First-principles data

crystal, space group, system, functional, remark, magnetization M [μB/atom]
Fe3PtNi2, Pmma, -, BEEF-vdW, -, 1.60
MnPdS2, R-3m, "(11-20) surface, 7.8 Å film", r2SCAN meta-GGA, -, 0.79
Ir3RhCo4, R3m, "(11-20) surface, d_slab = 4.0 Å", DFT (PBEsol), -, 0.87
Ti3Ir2CoGa2Al, Amm2, -, MS-PBEl, -, 0.04
HfV2SnS8, Pm, "nanosheet, 2 layers thick", r2SCAN meta-GGA, -, 0.17
manganese disulfide, R-3m, "nanosheet, 3 layers thick", rev-vdW-DF2, -, 0.93
Co3RhNi4Cu6, Pm, -, BEEF-vdW, -, 0.55
Ag6NiRh2Au3, Cmmm, -, HSE06 hybrid DFT, -, 0.19
MnFe2Ga, Fm-3m, "(110) surface, d_slab = 7.9 Å", r2SCAN meta-GGA, not the ground state, 1.91
Zr3Fe, P4/mmm, "(110) surface, d_slab = 9.0 Å", MS-B86bl, doubtful, 0.13
Co2Cu5, R-3m, "(11-20) surface, d_slab = 6.2 Å", r2SCAN meta-GGA, -, 0.54
FePd2Zn, -, "(110)-oriented slab, thickness ≈ 8 Å", TM, -, 0.86